Calculated properties

tetragonal Zr2Co in I4/mmm; SOGGA; net magnetic moment: 0.2 μB per atom
orthorhombic GdScCu4 in Pmna, (2,2) superlattice; hybrid DFT (HSE06); net magnetic moment: 1.3 μB per atom
cubic CoNi3Se4 in P-43m; DFT (PBEsol); net magnetic moment: 0.2 μB per atom
MnFeNi4GaSi in P4/mmm, 1 + 1 superlattice; hybrid DFT (HSE06); net magnetic moment: 1.0 μB per atom
monoclinic Ti2W4MnCo in P21/m, (2,2) superlattice; vdW-DF2; net magnetic moment: 0.1 μB per atom
tetragonal CoIrAl2 in P4/mmm, (1,1) superlattice; hybrid DFT (HSE06); net magnetic moment: 0.2 μB per atom
HfFeIr2Co2Al2 in P-4m2; DFT (r2SCAN); net magnetic moment: 0.8 μB per atom
SrFeO2 in Cmcm; DFT (r2SCAN); net magnetic moment: 1.0 μB per atom
tetragonal Ti2Nb2MoCo3 in P4mm, (2,2) superlattice; MS-B86bl; net magnetic moment: 0.5 μB per atom
orthorhombic Eu2Zn4Si3Ge in Amm2; DFT (r2SCAN); net magnetic moment: 1.4 μB per atom
MnFeCo6Ga4 in Cmmm, 1 + 1 superlattice; DFT (PBEsol); net magnetic moment: 0.8 μB per atom
monoclinic PtRhCo8 in P21/m, (2,2) superlattice; DFT (PBEsol); net magnetic moment: 1.4 μB per atom
orthorhombic Rh4Co2Al3Pt3 in Cmmm, (1,1) superlattice; DFT (PBEsol); net magnetic moment: 0.3 μB per atom
Co2PtPdCuSi in P-4m2, 4 + 4 superlattice; DFT (PBEsol); net magnetic moment: 0.4 μB per atom
HfVSe4 in P-3m1, 1 + 1 superlattice; HSE06+D3(BJ); net magnetic moment: 0.2 μB per atom
tetragonal MnCoRu4Sb2 in P4/mmm, (1,1) superlattice; v2-sregTM; net magnetic moment: 0.7 μB per atom